DFT results

| crystal | space group | case | method | result |
|---|---|---|---|---|
| Ti₅Mo₃ | Pmm2 | neutral B at an interstitial site, 32-atom simulation cell | PBEsol | density of states N(E) averaged over approximately EF ± 0.4 eV 1.299 states/eV per atom |
| Y₄GeBiSe₂ | P2/m | substitutional P on the Bi site, 1/4 substitution | PET-MAD-S 1.6 (machine-learned potential) | substitution energy -1.84 eV |
| Hf₂TiSnS₈ | P3m1 | neutral missing S atom (site 4 of 8), 36-atom supercell, elemental reference states | SevenNet-0+D3(BJ) (machine-learned potential) | formation energy E_f 1.96 eV |
| Sn₂Cd₂PbSeTe₄ | Cmmm | - | r2SCAN | density of states N(E) averaged over approximately EF ± 0.4 eV 0.141 states/eV per atom |